pristine wurtzite ZnO(101̄0), surface Zn atom (bonded to H and 3 O; 0.1 Å above the adsorbate-free surface's top heavy atom) beside reacted Si2H6 (split into H4Si2 (on O and Zn) and 2 × H (on Zn)), adsorbate coverage of 0.75 per nm² / r2SCAN ΔSCF on r2SCAN+rVV10 geometries (remark: its lab check passed, but had no case like this; its calibration, in a metal, may not carry over; other products may be lower) / core-level Zn 2p3/2 binding energy (from the vacuum level of the adsorbate-free surface, calibrated to one measured line): 1026.96 eV